Calculated properties

Within r2SCAN+rVV10, monoclinic Y<sub>6</sub>RhTe<sub>5</sub> in C2/m is found to have a heat of formation of -1.49 eV per atom.
tetragonal La<sub>11</sub>In<sub>6</sub>Si<sub>4</sub> in I4/mmm was studied in r²SCAN, where its heat of formation equals -0.70 eV per atom.
Within r2SCAN+rVV10, triclinic Hg<sub>12</sub>SnF<sub>7</sub> in P1 is found to have a heat of formation of -1.05 eV per atom.
When SrSO4 (Pnma) is measured, the formation enthalpy is -1453.1 kJ/mol, or -2.5101 eV/atom (298 K). Within r²SCAN, SrSO4 in Pnma is found to have a heat of formation of -2.38 eV per atom.
monoclinic Pb<sub>2</sub>Cu(BO<sub>3</sub>)<sub>2</sub> in P2<sub>1</sub>/c was studied in r2SCAN+U, where its heat of formation equals -1.90 eV per atom.
cubic KAg<sub>3</sub>F<sub>4</sub> in Pm-3n was studied in r²SCAN, where its heat of formation equals -1.55 eV per atom.
Rh2ZnSn in Fm-3m was studied in r²SCAN, where its heat of formation equals -0.52 eV per atom.
Within r²SCAN, tetragonal Cu<sub>2</sub>AuSiS<sub>4</sub> in I-42m is found to have a heat of formation of -0.41 eV per atom.
cubic La<sub>4</sub>AuIn<sub>12</sub> in Im-3m was studied in r²SCAN, where its heat of formation equals -0.59 eV per atom.
Within r²SCAN, ζ-Cu<sub>10</sub>Sn<sub>3</sub> in P6<sub>3</sub>/m is found to have a heat of formation of 0.03 eV per atom.
Within r²SCAN, Mg3CuIn in C2/m is found to have a heat of formation of -0.07 eV per atom.
La7CoPt4 in Cm was studied in r²SCAN, where its heat of formation equals -0.84 eV per atom.
Cs2Ca2US6 in C2/m was studied in r2SCAN+rVV10, where its heat of formation equals -1.84 eV per atom.
monoclinic CrP<sub>2</sub>O<sub>7</sub> in C2 was studied in r2SCAN+U, where its heat of formation equals -2.27 eV per atom.
RbSeO2Cl in P21/m was studied in r²SCAN, where its heat of formation equals -1.30 eV per atom.
Ca4ZnGa2 in R-3m was studied in r²SCAN, where its heat of formation equals -0.34 eV per atom.